Relaxed structures from a DFT study of interstitial H near the interface of GeO2 on Ge(110)

They can include metastable forms and reference structures, such as a clean host or a free molecule. Learned potentials proposed many of the starting structures, and made any amorphous part.

A periodic cell (Ge127H5O71, charge -1), relaxed in r2SCAN:
203
Lattice="11.3532 0 0 0 12.0419 0 -0.2367 0.3268 27.2834" pbc="T T T"
O 11.013 7.993 0.128
Ge 8.616 6.169 0.52
Ge 2.755 2.07 0.705
Ge 2.668 10.034 0.747
Ge 1.345 0.081 0.821
Ge 7.343 4.031 0.802
Ge 2.712 5.979 0.821
Ge 1.318 8.009 0.843
Ge 8.455 10.111 0.762
Ge 7.146 0.129 0.883
Ge 8.704 1.97 0.9
Ge 1.27 4 0.972
Ge 7.111 8.088 0.952
Ge 4.299 2.105 2.673
Ge 4.316 6.035 2.74
Ge 9.916 6.127 2.732
Ge 5.616 0.037 2.783
Ge 5.816 4.064 2.784
Ge 4.2 10.054 2.756
Ge 9.896 10.065 2.792
Ge 10.003 2.043 2.942
Ge 0.029 8.095 2.937
Ge 5.69 8.074 2.932
Ge 0.01 12.055 2.884
Ge 11.299 4.096 2.987
Ge 2.86 2.082 4.729
Ge 2.882 6.076 4.793
Ge 8.514 6.087 4.791
Ge 2.858 10.067 4.827
Ge 8.496 10.099 4.815
Ge 1.462 12.081 4.846
Ge 7.044 12.083 4.804
Ge 8.482 2.042 4.855
Ge 1.446 4.089 4.896
Ge 7.104 4.075 4.86
Ge 1.429 8.072 4.913
Ge 7.085 8.082 4.936
Ge 4.239 2.076 6.786
Ge 9.933 2.063 6.84
Ge 4.261 6.086 6.84
Ge 9.922 6.085 6.834
Ge 4.255 10.088 6.845
Ge 9.926 10.095 6.821
Ge 0.006 12.103 6.839
Ge 5.657 12.108 6.822
Ge -0.004 4.083 6.878
Ge 5.673 4.079 6.85
Ge -0.005 8.084 6.89
Ge 5.677 8.089 6.942
Ge 2.804 2.082 8.803
Ge 8.522 2.079 8.847
Ge 2.827 6.097 8.848
Ge 2.811 10.096 8.837
Ge 8.51 10.097 8.842
Ge 7.098 12.115 8.807
Ge 1.395 4.1 8.893
Ge 7.097 4.082 8.853
Ge 8.521 6.091 8.88
Ge 1.391 8.085 8.895
Ge 1.392 12.107 8.862
Ge 7.092 8.085 8.952
Ge 4.231 2.083 10.798
Ge 5.648 4.089 10.831
Ge 4.26 10.094 10.813
Ge 5.654 12.115 10.78
Ge 9.932 2.115 10.858
Ge -0.016 4.122 10.914
Ge 4.232 6.088 10.873
Ge -0.002 8.102 10.916
Ge 9.916 10.087 10.851
Ge -0.035 12.113 10.875
Ge 9.88 6.11 10.952
Ge 5.664 8.092 10.982
Ge 7.171 12.126 12.688
Ge 2.794 2.065 12.794
Ge 8.475 2.131 12.821
Ge 2.93 10.14 12.847
Ge 1.425 12.077 12.845
Ge 1.374 4.078 12.941
Ge 6.956 4.099 12.893
Ge 2.821 6.093 12.897
Ge 1.474 8.135 12.891
Ge 8.505 10.073 12.855
Ge 8.394 6.108 12.976
Ge 6.993 8.141 13.098
Ge 5.871 0.259 14.692
Ge 4.199 2.027 14.787
Ge 9.859 1.963 14.829
Ge -0.017 8.079 14.832
Ge 9.908 10.047 14.844
Ge -0.051 12.028 14.802
Ge 11.203 4.021 14.912
Ge 5.451 4.135 14.889
Ge 9.906 6.099 14.929
Ge 4.37 10.372 14.861
Ge 4.137 6.233 14.987
Ge 5.514 8.248 15.219
O 7.027 0.375 16.085
O 3.11 1.627 16.149
O 6.76 3.937 16.089
H 9.012 10.029 16.084
O 3.101 10.689 16.058
O 2.975 6.205 16.343
O 0.833 4.075 16.404
O 0.816 8.156 16.409
O 0.769 11.991 16.383
O 9.056 6.416 16.48
Ge 8.447 1.262 16.696
Ge 2.467 12.155 16.758
O 6.097 8.144 16.915
H 6.326 11.439 17.198
Ge 2.018 7.296 17.315
O 5.595 10.893 17.56
O 11.09 1.948 17.795
Ge 6.875 3.719 17.82
O 9.192 12.08 17.761
O 7.961 2.376 17.975
Ge 0.189 3.608 17.964
Ge 9.083 5.872 18.142
O 2.951 8.532 18.106
Ge 6.072 9.358 18.212
O 10.167 4.554 18.435
O 7.497 5.196 18.502
O 2.735 12.247 18.471
O 5.362 3.245 18.556
O 1.235 6.356 18.564
Ge 10.386 0.725 18.844
O 7.694 9.329 18.866
O 1.427 3.648 19.176
O 9.429 7.159 19.279
O 3.735 5.312 19.443
O 0.127 11.516 19.365
O 5.064 9.156 19.625
Ge 2.001 5.219 19.667
Ge 3.36 8.89 19.771
Ge 1.796 11.712 19.845
Ge 4.718 3.982 20.006
Ge 8.213 8.163 20.058
O 9.869 1.63 20.229
O 6.863 7.129 20.44
O 2.407 10.193 20.429
O 3.158 7.623 20.939
O 3.618 3.069 20.988
O 6.08 4.414 20.981
O 1.892 0.841 21.13
O 7.459 0.598 21.238
O 1.463 5.494 21.295
O 8.711 8.994 21.512
O 4.605 0.472 21.63
Ge 8.852 1.585 21.626
Ge 6.62 5.92 21.651
Ge 3.289 1.595 21.85
O 8.352 3.195 21.977
Ge 1.955 6.999 22.042
O 0.576 8.033 22.186
O 6.203 10.353 22.261
Ge 6.169 12.106 22.289
O 5.286 6.517 22.616
O 8.027 5.714 22.677
O 11.06 10.647 22.677
Ge 7.668 9.546 22.826
O 9.761 1.108 23.03
Ge 8.489 4.177 23.411
O 2.822 1.899 23.506
Ge 0.396 9.23 23.467
O 2.678 6.643 23.585
Ge 9.987 11.565 23.689
O 8.435 10.78 23.771
O 6.361 0.812 23.863
O 7.202 8.241 23.864
O 10.089 4.066 24.026
Ge 5.696 7.377 24.068
H 1.714 9.639 24.075
O 4.525 3.893 24.348
O 10.401 8.625 24.459
O 4.424 8.469 24.581
O 7.351 3.75 24.667
Ge 3.034 3.079 24.784
O 1.779 4.33 24.789
H 4.017 12.339 25.003
O 0.148 5.978 25.07
Ge 1.947 6.395 25.148
O 0.369 2.292 25.277
Ge -0.021 4.062 25.259
Ge 5.877 4.476 25.276
O 6.049 6.211 25.308
O 10.637 11.703 25.299
Ge 5.493 12.248 25.28
O 6.021 10.578 25.56
Ge 10.73 7.532 25.806
O 1.296 7.935 25.805
Ge 4.777 9.431 25.999
O 9.195 6.637 26.228
Ge 10.943 1.09 26.294
O 3.25 2.318 26.341
O 3.126 6.033 26.425
O 3.4 10.369 26.517
O 6.012 1.035 26.719
O 9.382 1.804 26.723
H 9.1 10.419 26.802
O 5.743 4.058 26.955
O 11.073 4.278 27.02
O 5.376 8.364 27.224

A periodic cell (Ge127H5O71, charge +1), relaxed in r2SCAN:
203
Lattice="11.3532 0 0 0 12.0419 0 -0.2367 0.3268 27.2834" pbc="T T T"
Ge 2.75 2.11 0.717
Ge 8.447 6.123 0.737
Ge 2.607 6.171 0.768
Ge 2.645 10.075 0.817
Ge 8.38 10.119 0.792
Ge 1.323 0.127 0.872
Ge 7.065 0.124 0.908
Ge 8.636 1.953 0.946
Ge 7.232 3.979 0.877
Ge 1.308 4.082 0.895
Ge 1.173 8.139 1.038
Ge 7.04 8.111 1.027
Ge 4.235 2.121 2.719
Ge 4.221 6.105 2.722
Ge 5.574 0.074 2.83
Ge 5.698 4.101 2.82
Ge 9.848 6.103 2.819
Ge 4.157 10.104 2.815
Ge 9.795 10.142 2.831
Ge 11.323 0.045 2.923
Ge 11.316 4.128 2.94
Ge 9.976 2.086 2.951
Ge 5.615 8.116 2.983
Ge 11.2 8.137 3.036
Ge 7.002 0.091 4.841
Ge 2.799 2.103 4.765
Ge 2.819 6.105 4.797
Ge 1.401 0.069 4.893
Ge 8.444 2.093 4.867
Ge 1.397 4.115 4.901
Ge 7.026 4.103 4.88
Ge 8.442 6.104 4.858
Ge 1.374 8.101 4.931
Ge 2.794 10.103 4.861
Ge 8.427 10.141 4.862
Ge 7.032 8.115 4.968
Ge 5.607 0.099 6.85
Ge 4.186 2.101 6.814
Ge 4.21 6.115 6.848
Ge 9.876 10.122 6.849
Ge -0.056 0.091 6.873
Ge 9.88 2.098 6.861
Ge -0.053 4.109 6.887
Ge 5.615 4.103 6.879
Ge 9.873 6.106 6.875
Ge 11.292 8.11 6.91
Ge 4.211 10.114 6.866
Ge 5.628 8.113 6.968
Ge 2.756 2.103 8.824
Ge 7.056 12.136 8.827
Ge 8.472 2.104 8.864
Ge 1.355 4.123 8.897
Ge 7.048 4.105 8.878
Ge 2.783 6.117 8.86
Ge 8.474 6.108 8.913
Ge 1.352 8.106 8.905
Ge 2.765 10.119 8.852
Ge 8.462 10.118 8.863
Ge 1.348 12.13 8.882
Ge 7.052 8.104 8.97
Ge 4.196 2.097 10.808
Ge 4.226 10.108 10.816
Ge 5.613 12.132 10.795
Ge 9.898 2.135 10.863
Ge -0.051 4.139 10.917
Ge 5.606 4.104 10.859
Ge 4.193 6.103 10.886
Ge -0.044 8.118 10.925
Ge 9.88 10.106 10.862
Ge -0.074 12.13 10.891
Ge 9.844 6.124 10.976
Ge 5.623 8.105 10.988
Ge 7.138 12.146 12.697
Ge 2.772 2.07 12.803
Ge 8.446 2.145 12.824
Ge 2.897 10.147 12.843
Ge 1.402 12.084 12.848
Ge 1.358 4.081 12.931
Ge 6.92 4.107 12.921
Ge 2.785 6.107 12.913
Ge 1.437 8.146 12.899
Ge 8.465 10.091 12.854
Ge 8.353 6.116 12.994
Ge 6.967 8.154 13.087
Ge 5.854 0.273 14.709
Ge 9.861 1.946 14.808
Ge 4.169 2.034 14.804
Ge -0.077 8.082 14.821
Ge 9.857 10.051 14.843
Ge 4.354 10.383 14.837
Ge -0.066 12.004 14.801
Ge 11.184 4.016 14.884
Ge 5.418 4.142 14.923
Ge 9.879 6.079 14.933
Ge 4.131 6.254 14.988
Ge 5.512 8.27 15.194
O 7.009 0.373 16.113
O 3.052 1.641 16.148
O 6.708 3.963 16.149
H 8.969 10.037 16.088
O 3.11 10.7 16.059
O 0.811 4.115 16.388
O 3.006 6.268 16.397
O 0.741 8.168 16.417
O 0.745 11.941 16.39
O 9.078 6.305 16.527
Ge 8.469 1.227 16.674
Ge 2.442 12.152 16.746
O 6.146 8.183 16.877
H 6.307 11.472 17.234
Ge 2.023 7.407 17.272
O 5.612 10.925 17.665
O 11.187 1.916 17.814
O 9.23 12.064 17.758
O 8.056 2.38 17.943
Ge 0.231 3.585 17.942
Ge 6.918 3.678 17.851
O 2.904 8.687 18.054
Ge 9.145 5.805 18.194
Ge 6.125 9.362 18.197
O 2.736 12.241 18.46
O 10.312 4.573 18.58
O 7.573 5.115 18.591
O 1.355 6.455 18.61
O 5.46 3.135 18.671
Ge 10.418 0.709 18.84
O 7.739 9.305 18.873
O 1.589 3.652 19.056
O 9.484 7.125 19.299
Ge 2.216 5.211 19.431
O 0.142 11.507 19.428
O 3.937 5.307 19.465
O 5.109 9.061 19.598
Ge 3.394 8.962 19.703
Ge 1.825 11.727 19.848
Ge 8.258 8.129 20.047
Ge 4.838 3.92 20.091
O 9.911 1.659 20.203
O 6.916 7.086 20.447
O 2.488 10.232 20.468
O 3.115 7.601 20.789
O 1.943 0.875 21.118
O 3.612 3.149 21.067
O 6.175 4.345 21.104
O 1.598 5.455 21.181
O 7.534 0.709 21.328
O 8.755 8.956 21.514
O 4.708 0.564 21.579
Ge 8.999 1.59 21.665
Ge 6.683 5.906 21.682
H 1.75 4.684 21.752
Ge 3.342 1.598 21.859
Ge 2.022 7.082 21.996
O 8.677 3.233 22.083
O 0.521 7.921 22.122
O 6.25 10.398 22.205
Ge 6.228 12.151 22.316
O 5.318 6.529 22.596
O 8.076 5.744 22.733
Ge 7.68 9.548 22.784
O 10.006 1 22.962
O -0.049 10.531 22.977
O 2.868 1.879 23.512
Ge 8.608 4.245 23.487
O 2.645 6.459 23.483
Ge 0.181 8.917 23.543
O 8.503 10.779 23.683
Ge 10.073 11.512 23.759
O 6.34 0.783 23.925
O 7.192 8.285 23.864
Ge 5.727 7.362 24.067
O 10.201 4.486 24.165
O 4.54 3.909 24.353
O 10.104 8.358 24.398
O 4.402 8.402 24.576
O 1.575 8.746 24.617
O 7.424 3.726 24.668
O 1.725 4.239 24.728
Ge 3.052 3.079 24.781
Ge 2.024 7.073 25.017
H 3.95 12.283 25.002
O 0.213 2.116 25.191
Ge 0.063 3.867 25.261
Ge 5.932 4.447 25.26
O 6.11 6.182 25.28
Ge 5.422 12.198 25.304
O 0.43 6.393 25.432
O 10.487 11.621 25.438
O 5.953 10.529 25.564
Ge 10.424 7.449 25.876
Ge 4.731 9.364 26.022
O 3.217 2.311 26.339
Ge 10.851 1.025 26.382
O 9.062 6.533 26.422
O 3.066 6.745 26.367
O 3.337 10.259 26.566
O 5.91 0.995 26.748
O 9.333 1.848 26.76
H 9.022 10.403 26.832
O 5.711 4.05 26.933
O 11.111 4.259 26.947
O 10.954 8.563 27.11
O 5.395 8.29 27.201

A periodic cell (Ge127H5O71, charge -1), relaxed in r2SCAN:
203
Lattice="11.3532 0 0 0 12.0419 0 -0.2367 0.3268 27.2834" pbc="T T T"
Ge 2.843 2.102 0.688
Ge 1.373 0.146 0.82
Ge 7.301 3.98 0.817
Ge 8.497 6.134 0.757
Ge 2.657 6.204 0.777
Ge 2.685 10.084 0.812
Ge 8.432 10.129 0.787
Ge 7.13 0.138 0.905
Ge 8.707 1.968 0.948
Ge 1.418 4.079 0.911
Ge 1.206 8.155 1.049
Ge 7.095 8.121 1.052
Ge 4.298 2.122 2.708
Ge 4.275 6.122 2.717
Ge 5.632 0.078 2.828
Ge 5.757 4.109 2.77
Ge 9.911 6.108 2.828
Ge 4.2 10.116 2.816
Ge 9.847 10.158 2.829
Ge 0.036 0.056 2.893
Ge 10.048 2.099 2.949
Ge 0.045 4.139 2.944
Ge 5.664 8.134 3.003
Ge 11.246 8.153 3.05
Ge 7.053 0.103 4.838
Ge 2.853 2.114 4.755
Ge 7.069 4.113 4.847
Ge 2.873 6.118 4.793
Ge 1.449 0.081 4.878
Ge 8.499 2.107 4.854
Ge 1.45 4.127 4.916
Ge 8.493 6.111 4.855
Ge 1.423 8.113 4.937
Ge 2.842 10.116 4.864
Ge 8.479 10.156 4.863
Ge 7.085 8.128 4.979
Ge 5.652 0.113 6.845
Ge 4.227 2.112 6.81
Ge 4.253 6.128 6.843
Ge -0.01 0.105 6.862
Ge 9.921 2.111 6.856
Ge -0.008 4.122 6.893
Ge 5.661 4.114 6.853
Ge 9.914 6.118 6.875
Ge -0.018 8.122 6.912
Ge 4.254 10.128 6.87
Ge 9.92 10.136 6.852
Ge 5.673 8.127 6.976
Ge 7.091 0.108 8.825
Ge 2.794 2.115 8.824
Ge 8.511 2.117 8.859
Ge 1.39 4.136 8.905
Ge 7.085 4.117 8.856
Ge 2.82 6.132 8.852
Ge 8.51 6.123 8.908
Ge 1.387 8.121 8.909
Ge 2.804 10.133 8.856
Ge 8.501 10.132 8.867
Ge 1.382 12.143 8.879
Ge 7.086 8.119 8.983
Ge 4.223 2.111 10.815
Ge 5.636 4.119 10.83
Ge 4.251 10.124 10.831
Ge 5.643 12.143 10.791
Ge 9.924 2.146 10.864
Ge -0.024 4.153 10.921
Ge 4.225 6.12 10.874
Ge -0.01 8.134 10.929
Ge 9.907 10.118 10.873
Ge -0.044 12.143 10.89
Ge 9.873 6.141 10.969
Ge 5.655 8.123 11.004
Ge 7.158 12.149 12.694
Ge 2.787 2.092 12.811
Ge 8.461 2.154 12.819
Ge 1.369 4.105 12.942
Ge 6.947 4.124 12.884
Ge 2.813 6.121 12.892
Ge 1.47 8.165 12.9
Ge 8.494 10.098 12.874
Ge 2.927 10.166 12.866
Ge 1.423 12.101 12.854
Ge 8.381 6.136 12.981
Ge 6.98 8.167 13.122
Ge 5.859 0.281 14.695
Ge 9.85 1.979 14.817
Ge 4.19 2.051 14.808
Ge -0.022 8.101 14.838
Ge -0.057 12.05 14.804
Ge 11.188 4.037 14.897
Ge 5.445 4.16 14.875
Ge 9.9 6.121 14.92
Ge 9.903 10.069 14.859
Ge 4.361 10.396 14.889
Ge 4.13 6.251 14.978
Ge 5.499 8.268 15.248
O 6.777 3.988 16.048
O 7.035 0.384 16.066
H 9.014 10.055 16.103
O 3.08 10.718 16.07
O 3.109 1.65 16.173
O 2.936 6.199 16.301
O 0.824 4.068 16.382
O 0.806 8.17 16.418
O 0.753 12.027 16.386
O 9.042 6.45 16.458
Ge 8.454 1.27 16.683
Ge 2.447 12.184 16.776
O 6.076 8.158 16.942
H 6.33 11.456 17.184
Ge 2.014 7.292 17.303
O 5.586 10.906 17.514
O 11.034 1.967 17.795
Ge 6.878 3.747 17.778
O 9.174 12.1 17.771
O 7.97 2.414 17.927
Ge 0.167 3.617 17.941
Ge 9.074 5.902 18.12
O 2.99 8.501 18.08
Ge 6.053 9.393 18.225
O 10.174 4.599 18.409
O 2.686 0.223 18.491
O 5.36 3.242 18.476
O 7.492 5.221 18.471
O 1.24 6.348 18.554
Ge 10.31 0.796 18.893
O 7.672 9.37 18.881
O 1.427 3.623 19.129
O 9.412 7.194 19.246
O 3.75 5.288 19.385
O 0.055 11.612 19.469
Ge 2.023 5.183 19.616
O 5.025 9.26 19.633
Ge 3.335 8.909 19.751
Ge 1.752 11.735 19.873
Ge 4.737 3.958 19.952
Ge 8.183 8.167 20.044
O 9.69 1.759 20.192
O 6.81 7.159 20.397
O 2.299 10.16 20.374
O 3.647 3.022 20.919
O 6.116 4.406 20.88
O 3.17 7.629 20.913
O 1.935 0.818 21.184
O 7.546 0.308 21.277
O 1.526 5.43 21.258
O 8.725 8.964 21.505
O 4.663 0.451 21.623
Ge 6.665 5.892 21.592
Ge 8.789 1.491 21.664
Ge 3.354 1.582 21.856
Ge 2.007 6.928 22.004
H 10.053 4.045 22.161
O 0.579 7.906 22.179
O 7.958 2.815 22.346
Ge 6.188 12.013 22.321
O 6.175 10.254 22.367
O 8.13 5.695 22.473
O 5.344 6.475 22.6
O 10 0.924 22.812
Ge 7.69 9.486 22.839
O -0.012 10.515 22.976
Ge 8.876 4.191 23.163
O 2.913 1.92 23.508
O 2.702 6.488 23.544
Ge 0.252 8.914 23.561
O 8.541 10.697 23.741
Ge 10.084 11.498 23.706
O 6.373 0.694 23.91
O 7.259 8.188 23.902
Ge 5.751 7.318 24.062
O 4.692 3.829 24.325
O 10.176 8.342 24.426
O 10.168 4.645 24.457
O 7.681 3.979 24.596
O 4.465 8.421 24.577
O 1.604 8.787 24.697
Ge 3.163 3.113 24.778
O 1.852 4.276 24.915
Ge 2.1 7.117 25.05
H 4.002 12.237 25.038
O 0.244 2.167 25.143
Ge 6.13 4.435 25.152
Ge 0.123 3.934 25.288
O 6.006 6.181 25.335
Ge 5.48 12.162 25.314
O 10.52 11.658 25.385
O 0.543 6.424 25.592
O 6.023 10.507 25.656
Ge 10.486 7.448 25.901
Ge 4.787 9.332 26.044
Ge 10.908 1.059 26.312
O 3.315 2.282 26.331
O 3.146 6.855 26.424
O 9.102 6.586 26.47
O 3.399 10.244 26.59
O 5.984 0.988 26.744
O 9.375 1.8 26.78
O 5.869 3.988 26.837
H 9.081 10.414 26.834
O -0.147 4.195 27.029
O 10.964 8.579 27.162
O 5.424 8.291 27.272

A periodic cell (Ge127H5O71, net moment 1 μB), relaxed in r2SCAN:
203
Lattice="11.3532 0 0 0 12.0419 0 -0.2367 0.3268 27.2834" pbc="T T T"
Ge 2.868 2.066 0.724
Ge 8.548 6.135 0.758
Ge 2.683 6.197 0.793
Ge 2.712 10.074 0.847
Ge 8.467 10.122 0.812
Ge 1.384 0.119 0.876
Ge 7.181 0.142 0.901
Ge 7.34 3.992 0.869
Ge 1.467 4.068 0.95
Ge 8.749 1.979 0.973
Ge 1.237 8.142 1.082
Ge 7.127 8.115 1.05
Ge 4.316 2.11 2.736
Ge 4.296 6.123 2.732
Ge 5.662 0.075 2.821
Ge 5.766 4.106 2.796
Ge 9.946 6.099 2.838
Ge 4.227 10.114 2.837
Ge 0.047 0.045 2.937
Ge 9.863 10.149 2.86
Ge 10.075 2.099 2.98
Ge 0.08 4.131 2.971
Ge 5.689 8.127 3.001
Ge 11.267 8.15 3.073
Ge 7.07 0.097 4.843
Ge 2.869 2.106 4.78
Ge 2.889 6.113 4.809
Ge 1.467 0.073 4.911
Ge 8.511 2.102 4.872
Ge 1.472 4.121 4.946
Ge 7.084 4.108 4.867
Ge 8.508 6.104 4.859
Ge 2.862 10.111 4.883
Ge 8.489 10.148 4.884
Ge 1.442 8.108 4.957
Ge 7.1 8.119 4.985
Ge 5.662 0.105 6.849
Ge 4.239 2.104 6.83
Ge -0.004 0.098 6.885
Ge 9.93 2.105 6.875
Ge 0 4.115 6.913
Ge 5.668 4.107 6.87
Ge 4.265 6.122 6.86
Ge 9.924 6.111 6.883
Ge -0.01 8.115 6.924
Ge 4.267 10.12 6.887
Ge 9.929 10.128 6.87
Ge 5.683 8.118 6.982
Ge 2.795 2.108 8.837
Ge 7.096 12.142 8.831
Ge 8.512 2.11 8.872
Ge 1.394 4.129 8.924
Ge 7.088 4.109 8.873
Ge 2.823 6.124 8.864
Ge 8.511 6.115 8.913
Ge 1.391 8.112 8.92
Ge 2.806 10.125 8.867
Ge 8.503 10.123 8.878
Ge 1.386 12.135 8.899
Ge 7.09 8.112 8.991
Ge 4.22 2.103 10.825
Ge 5.632 4.11 10.845
Ge 4.245 10.116 10.843
Ge 5.637 12.135 10.79
Ge 9.924 2.139 10.877
Ge -0.026 4.146 10.937
Ge 4.224 6.112 10.885
Ge -0.014 8.122 10.933
Ge 9.905 10.107 10.883
Ge -0.051 12.133 10.902
Ge 9.871 6.132 10.972
Ge 5.65 8.116 11.009
Ge 7.153 12.143 12.688
Ge 2.77 2.079 12.812
Ge 8.457 2.146 12.828
Ge 6.944 4.114 12.899
Ge 2.816 6.113 12.907
Ge 1.453 8.144 12.91
Ge 8.483 10.091 12.877
Ge 2.899 10.153 12.867
Ge 1.403 12.093 12.868
Ge 1.368 4.099 12.958
Ge 8.368 6.129 12.976
Ge 6.969 8.16 13.126
Ge 5.835 0.269 14.675
Ge 4.171 2.039 14.801
Ge 9.841 1.974 14.831
Ge -0.056 8.09 14.838
Ge -0.07 12.038 14.826
Ge 11.175 4.037 14.908
Ge 5.434 4.137 14.887
Ge 9.867 6.105 14.92
Ge 9.881 10.062 14.865
Ge 4.335 10.385 14.874
Ge 4.128 6.237 15.001
Ge 5.487 8.271 15.251
O 7.017 0.365 16.045
O 6.737 3.896 16.088
H 8.987 10.031 16.104
O 3.087 10.703 16.094
O 3.095 1.643 16.176
O 2.903 6.159 16.301
O 0.772 4.094 16.423
O 8.95 6.371 16.445
O 0.788 8.17 16.409
O 0.753 11.998 16.405
Ge 8.42 1.257 16.678
Ge 2.451 12.172 16.783
O 6.088 8.223 16.943
H 6.288 11.514 17.162
Ge 1.977 7.263 17.284
O 5.554 10.996 17.565
O 9.158 12.051 17.726
O 11.011 1.937 17.751
Ge 6.814 3.664 17.817
O 7.905 2.329 17.985
Ge 0.088 3.597 17.95
O 2.991 8.452 18.048
Ge 8.978 5.846 18.108
Ge 6.027 9.464 18.214
O 10.078 4.55 18.442
O 2.69 0.231 18.504
O 5.288 3.171 18.517
O 7.411 5.147 18.513
O 1.153 6.358 18.538
Ge 10.348 0.697 18.805
O 7.652 9.457 18.881
O 1.283 3.626 19.206
O 9.32 7.155 19.22
O 3.613 5.231 19.383
O 0.08 11.505 19.375
Ge 1.886 5.2 19.632
O 4.988 9.303 19.615
Ge 3.316 8.886 19.708
Ge 4.584 3.893 19.94
Ge 1.751 11.688 19.856
Ge 8.122 8.186 19.975
O 9.841 1.61 20.193
O 6.674 7.222 20.2
O 2.285 10.116 20.369
O 3.106 7.575 20.837
O 3.53 2.968 20.949
O 5.886 4.456 20.933
O 7.496 0.416 21.238
O 1.879 0.733 21.21
O 1.36 5.5 21.27
Ge 6.401 6.029 21.416
O 8.674 8.874 21.487
O 4.63 0.427 21.624
Ge 8.835 1.478 21.586
Ge 3.288 1.516 21.879
O 8.171 3.053 21.857
Ge 1.949 6.986 21.991
O 0.554 8.009 22.194
O 7.89 5.79 22.3
O 6.188 10.259 22.307
Ge 6.172 12.014 22.293
H 10.637 4.793 22.521
O 5.209 6.688 22.507
Ge 7.684 9.477 22.815
O 9.842 1.053 22.954
Ge 8.434 4.301 23.027
O -0.034 10.617 23.009
O 10.15 4.553 23.325
O 2.881 1.855 23.542
O 2.657 6.521 23.519
Ge 0.242 9.008 23.59
O 8.521 10.723 23.672
Ge 10.037 11.564 23.75
O 6.408 0.715 23.864
O 7.237 8.203 23.904
Ge 5.702 7.377 24.02
O 4.769 3.656 24.31
O 7.635 3.936 24.534
O 10.161 8.434 24.452
O 4.438 8.458 24.595
O 1.595 8.836 24.717
Ge 3.222 2.996 24.838
Ge 2.081 7.152 25.037
H 4.069 12.252 25.036
O 2.042 4.266 25.061
Ge 6.071 4.417 25.179
O 5.982 6.151 25.207
O 0.424 2.128 25.258
Ge 0.275 3.926 25.326
Ge 5.549 12.178 25.3
O 0.49 6.429 25.447
O 10.443 11.7 25.428
O 6.062 10.512 25.625
Ge 10.49 7.489 25.899
Ge 4.819 9.359 26.06
Ge 10.935 1.063 26.375
O 3.414 2.193 26.396
O 9.132 6.552 26.432
O 3.114 6.886 26.414
O 3.457 10.286 26.635
O 6.128 1.016 26.686
O 9.44 1.913 26.782
O 5.914 4.011 26.856
H 9.121 10.397 26.863
O -0.105 4.234 27.062
O 5.5 8.261 27.211
O 10.997 8.562 27.181
